1. MgRuAs [P-62m]: HSE12 density of states within about 0.2 eV of the Fermi level 0.206 states/eV per atom
2. CaC6 [R-3m]: HSE computed band gap 0.00 eV [lab value: band gap = 0 eV (a metal, no gap)]